DFT results

H_i^{0} in Ba2F2BrI in P4mm, No. 99 (24 atoms/cell) was studied in Hartree-Fock, where its total magnetic moment per cell equals 1 Bohr magnetons and its largest local spin magnetic moment μ_spin equals 0.792 Bohr magnetons. Hf substituting for Lu in Sr2LuBiO6 in C2/m (1 in 4) was studied in DFT-r2SCAN (remark: doubtful), where its total magnetic moment per cell equals 0.335 Bohr magnetons and its largest local spin magnetic moment μ_spin equals 0.030 Bohr magnetons. Within DFT-PBEsol, Sn_Ga (site 2 of 3) in Ag3Ga2AlSe6 in I-4, No. 82 (1/4 substitution) (remark: doubtful) is found to have a total magnetic moment per cell of 0.229 Bohr magnetons and a largest local spin magnetic moment μ_spin of 0.035 Bohr magnetons. Mo substituting for Mg (4-fold site) in Mg3Nb6O11 in P-3m1 (1 in 6) was studied in PBEsol+U (remark: doubtful: the moment doesn't fit the electron count, so bands are partly filled on this k-mesh), where its total magnetic moment per cell equals 2.419 Bohr magnetons and its largest local spin magnetic moment μ_spin equals 2.200 Bohr magnetons. Within DFT-r2SCAN, As_Ge in spinel nickel germanate (1/4 substitution) is found to have a total magnetic moment per cell of 15.04 Bohr magnetons and a largest local spin magnetic moment μ_spin of 1.656 Bohr magnetons. Within DFT-PBEsol, Ru_Zn in zinc silicate phase II (1/16 substitution) (remark: doubtful: a missing or small moment may come from starting with too little spin, or none) is found to have a total magnetic moment per cell of 2 Bohr magnetons. Within DFT-r2SCAN, Au_Mo in β-zinc molybdate (1/4 substitution) is found to have a total magnetic moment per cell of 1 Bohr magnetons and a largest local spin magnetic moment μ_spin of 0.341 Bohr magnetons. Within DFT-r2SCAN, Ti_i^{0} in Lu2TiO5 in P21/m, No. 11 (32 atoms/cell) (remark: doubtful) is found to have a total magnetic moment per cell of 2 Bohr magnetons. Within DFT-PBEsol, a neutral Al vacancy in YSc3Al2N6 in P2/m (24-atom cell) is found to have a total magnetic moment per cell of 1.093 Bohr magnetons and a largest local spin magnetic moment μ_spin of 0.216 Bohr magnetons. Fe_Ru in Ru2Co in P-3m1, No. 164 (1/18 substitution) was studied in HSE12s (remark: doubtful), where its total magnetic moment per cell equals 36.45 Bohr magnetons. As_Te in Mg2Cd2Se3Te in R3m, No. 160 (1/4 substitution) was studied in DFT-PBEsol (remark: doubtful: the moment doesn't fit the electron count, so bands are partly filled on this k-mesh), where its total magnetic moment per cell equals 0.556 Bohr magnetons and its largest local spin magnetic moment μ_spin equals 0.148 Bohr magnetons. Mo substituting for Ni in 2H-BaNiO3 in P63/mmc (12.5% Mo) was studied in DFT-PBEsol, where its total magnetic moment per cell equals 2 Bohr magnetons and its largest local spin magnetic moment μ_spin equals 0.618 Bohr magnetons. Within DFT-r2SCAN, Cd_Cu in BaCu2O2 in I41/amd, No. 141 (1/12 substitution) is found to have a total magnetic moment per cell of 1 Bohr magnetons and a largest local spin magnetic moment μ_spin of 0.125 Bohr magnetons. Within r2SCAN+D3(BJ), B_S^{0} (site 3 of 5) in Sr2B2S5 in P1, No. 1 (36 atoms/cell) is found to have a total magnetic moment per cell of 1 Bohr magnetons and a largest local spin magnetic moment μ_spin of 0.129 Bohr magnetons. Within rVV10, Pt_S^{0} (next to 3 Mn) in Mn3PtS8 in R-3m, No. 166 (24 atoms/cell) is found to have a total magnetic moment per cell of 18 Bohr magnetons and a largest local spin magnetic moment μ_spin of 2.902 Bohr magnetons. Within DFT-PBEsol, a neutral Li vacancy in Cs2LiPO4 in Cmc21 (32-atom cell) is found to have a total magnetic moment per cell of 1 Bohr magnetons and a largest local spin magnetic moment μ_spin of 0.127 Bohr magnetons.